Simulation summary

Formula  Symmetry  System  Method  Remark  Result
InGa2NAs2  P3m1  -  HSE  -  density of states within about 0.4 eV of the Fermi level 0.083 states/eV per atom
Cu3O12W4Y  Im-3, #204  cell parameters taken from YCr4Cu3O12  optB88-vdW  -  density of states within about 0.4 eV of the Fermi level 0.408 states/eV per atom
Si4Ta3V2  P21/c, #14  -  r²SCAN  -  density of states within about 0.4 eV of the Fermi level 0.596 states/eV per atom
MoTe8Ti2V  Pmm2, #25  -  r2SCAN+rVV10  -  density of states within about 0.4 eV of the Fermi level 0.439 states/eV per atom; spin polarisation near the Fermi level -8.80 %; largest spin moment on one atom 1.344 μB
Zr2WReS8  Pmm2  -  LDA  -  density of states within about 0.4 eV of the Fermi level 0.431 states/eV per atom
Al4Mn3Ni  C2/m, #12  -  r²SCAN  -  density of states within about 0.4 eV of the Fermi level 0.470 states/eV per atom; spin polarisation near the Fermi level -27.36 %; largest spin moment on one atom 3.214 μB; energy relative to the Pmmm order -3.231 meV/atom
CoCr6Nb2NiV2  P2/m, #10  -  r2SCAN+rVV10  -  density of states within about 0.4 eV of the Fermi level 1.240 states/eV per atom
Ag3CoNi2Pt6  Pm, #6  -  GGA-PBEsol  -  density of states within about 0.4 eV of the Fermi level 1.156 states/eV per atom; spin polarisation near the Fermi level -24.72 %; largest spin moment on one atom 1.976 μB
Ag8Cu2Mn  C2/m, #12  -  GGA-PBEsol  -  density of states within about 0.4 eV of the Fermi level 0.322 states/eV per atom; spin polarisation near the Fermi level -14.36 %; largest spin moment on one atom 4.058 μB
GePb2Te4  P21/m, #11  -  LDA  -  density of states within about 0.4 eV of the Fermi level 0.278 states/eV per atom
zinc nitride (Zn3N2)  C2/m, #12  -  r²SCAN  -  density of states within about 0.4 eV of the Fermi level 0.029 states/eV per atom
Mn4NbW  P-3m1, #164  -  LDA  doubtful: the average over energy may be far from the value at the Fermi level itself, and can even change the other way  density of states within about 0.4 eV of the Fermi level 1.402 states/eV per atom